First-principles data

According to MACE-MPA-0+D3(BJ) (machine-learned potential), C₆H₁₃ClN₂ (space group Cmc2₁, orthorhombic) has a lowest optical phonon at the zone centre (negative if imaginary) of -133.6 cm⁻¹.
At the MACE-MPA-0 (machine-learned potential) level, L21 TiCo₂Sn (under biaxial strain of +3% in the (110) plane, other dimensions fixed) shows an energy relative to the unstrained cell of 26.80 meV/atom and a mean in-plane stress, positive in tension of 9.544 GPa.
According to r2SCAN, VPt₄Si₅ (space group P3m1, trigonal) has a volume of 16.1 Å³/atom.
At the r2SCAN level, Ti₃Zr₃VBi₂ (space group P6̄2m, hexagonal) shows a formation energy of -0.28 eV/atom.
At the PBEsol level, Gd3S2F4 (space group I4/mmm) (remark: doubtful: the average over energy may be far from the value at the Fermi level itself, and can even change the other way) shows a density of states within about 0.2 eV of the Fermi level of 2.530 states/eV per atom.
According to PBEsol+D3(BJ), Ga₂SnI₆ (space group R3, rhombohedral) has a calculated band gap of 1.99 eV.
According to HSE06+D3(BJ), C₁₄H₆Br₂O₂ (space group P1̄, triclinic) has a calculated band gap of 2.21 eV.
At the PBEsol level, Nb₃Mo₃PbGe (space group R3, rhombohedral) shows a volume of 16.7 Å³/atom.
At the PET-MAD-S 1.6 (machine-learned potential) level, TaNb₃As₂P₂ (space group Cm, monoclinic) shows a formation energy of -0.92 eV/atom.
At the r2SCAN+D4 level, Ga₅H₉ (space group I4mm, tetragonal) (under an applied pressure of 2 GPa) shows a median energy of the optical transitions of 5.063 eV.
According to LDA, MgIrSn2 (space group Cmcm) (-3% uniaxial strain along [001]) has a density of states within about 0.2 eV of the Fermi level of 0.305 states/eV per atom.
At the MS0 level, Cs₄CdSc₂Cl₁₂ (space group R3̄m, rhombohedral) shows a volume of 30.6 Å³/atom.